Simulation summary

DFT (r2SCAN) predicts that the (11-20) face of Mn₄ZnGaC₂ (P-6m2) (5.7 Å thick film) (remark: doubtful) has a surface energy of 1.94 J/m².
DFT-PBEsol predicts that a neutral Zn-on-Co antisite (site 1 of 2) in YCo2Zn (R3m) (32-atom cell, from the pure elements) has a formation energy of -0.09 eV.
rev-vdW-DF2 predicts that a neutral In-on-Ag antisite defect in La₂AgIn₃ (P3m1) (simulation box of 36 atoms) has a density of states within about 0.4 eV of the Fermi level of 0.482 states/eV per atom.
DFT (r2SCAN) predicts that a (110) film of ScZr₄N₅ (film thickness ~10 Å, {210}-oriented with respect to the parent cubic axes, P in place of the outermost N) has a work function of 4.36 eV.
PET-OMat-S (machine-learned potential) predicts that a neutral vacancy on the Mg sublattice (next to 2 Ga and 10 Mg) in Mg₁₄GaSn (P-6m2) (32-atom supercell, elemental reference states) has a formation energy of 0.68 eV.
SCAN+rVV10 gives a neutral W-on-Mo antisite in Nb2W3Mo2 (R-3m) (28-atom cell) a density of states within about 0.4 eV of the Fermi level of 0.442 states/eV per atom.
DFT-PBEsol predicts that the (001) face of Rb₂Te₅ (C2/m) (15.3 Å thick film) has a surface energy of 0.19 J/m².
hybrid DFT (HSE06) gives H at the O position (site 3 of 4) in La₃AlO₆ (Cmc2₁) (sublattice concentration 1/24) a lattice constant a of 9.373 Å, a lattice constant b of 11.75 Å, a lattice constant c of 5.633 Å, a mean distance from the doped site to its nearest neighbour of 1.796 Å and a change in volume per atom of 0.269 %.
hybrid DFT (HSE06) gives V substituting for Nb in NbSn5 (Pmma) (1 in 4) a density of states within about 0.4 eV of the Fermi level of 0.390 states/eV per atom.
DFT (r2SCAN) gives a (001) film of ScNbGe (around 7 Å in thickness, indices relative to the ordered structure's axes, outermost Sc exchanged for Sb) a work function of 3.92 eV.
DFT-PBEsol predicts that the (110) face of CdSn₃Se₄ (P4/mmm) (11.8 Å thick film) (remark: doubtful) has a work function of 4.11 eV.
r2SCAN+SOC gives the (11-20) face of Ba₂MgAu (R3m) (4.7 Å thick film) (remark: doubtful: it includes the strain energy of another functional's geometry) a surface energy of 0.38 J/m².
DFT-PBEsol predicts that a neutral vacancy on the S sublattice (next to 1 Ag and 3 Ni) in Ni₆AgS₈ (R-3) (30-atom supercell, elemental reference states) has a formation energy of 1.00 eV.
SevenNet-l3i5 (machine-learned potential) gives a neutral vacancy on the Ge sublattice (next to 4 Ge) in Sn₃Ge₅ (P-4m2) (in the tin-rich limit, using a cell of 32 atoms) a formation energy of 1.12 eV.
HSEsol predicts that the (100) face of HfGe₂BiO₈ (I-4m2) (3.4 Å thick film) (remark: doubtful: it includes the strain energy of another functional's geometry) has a surface energy of 0.89 J/m².
SG4 gives a neutral vacancy on the Ga sublattice (next to 2 Ga and 4 Zn) in Zn₃Ga₅ (R-3m) (simulation box of 32 atoms) a density of states within about 0.4 eV of the Fermi level of 0.353 states/eV per atom.
AM05+U gives BaSrTiSnO6 (F-43m) a bulk modulus of 164 GPa.
DFT (r2SCAN) gives a neutral vacancy on the Pd sublattice (next to 8 Pd and 4 Pt) in RhPtPd₆ (P4/mmm) (simulation box of 32 atoms) a density of states within about 0.4 eV of the Fermi level of 1.605 states/eV per atom.
DFT-PBEsol predicts that the (11-20) face of Ru₅Co₂ (R-3m) (4.0 Å thick film) has a surface energy of 3.04 J/m².
BEEF-vdW predicts that a neutral Cu-on-Ge antisite defect in Cu₅Ge (C2/m) (in the copper-rich limit, using a cell of 36 atoms) (remark: doubtful: it includes the strain energy of another functional's geometry) has a formation energy of -0.05 eV.
DFT (LDA) gives the (10-10) face of BaCu₂In (P6₃/mmc) (7.8 Å thick film) a work function of 3.18 eV.
MACE-MPA-0 (machine-learned potential) gives Ti₃Nb₂W₂N₇ (P3m1) a formation energy of -1.06 eV per atom.
r2SCAN+rVV10 predicts that Mn₃Co (Fm-3m) has a net magnetic moment of 3.08 μB per atom.
LAK predicts that As at the Ge position in Al₂GeS (I-42d) (sublattice concentration 1/8) (remark: doubtful) has a net spin moment of the cell of 0.338 μB and a largest spin moment on one atom of 0.004 μB.